First-principles data

We ran r²SCAN+U on barium yttrium cobalt oxide (Ba$_{6}$Y$_{2}$Co$_{4}$O$_{15}$) (P2/c) and found that its pressure derivative of the band gap is 4.2 meV/GPa, its computed hydrostatic deformation potential of the gap (dE_g/dlnV) is -0.38 eV, its computed dE_g^dir/d ln V is -0.65 eV, its d(log moment)/d(log volume) is 0.11 and its hydrostatic bulk modulus is 91.8 GPa.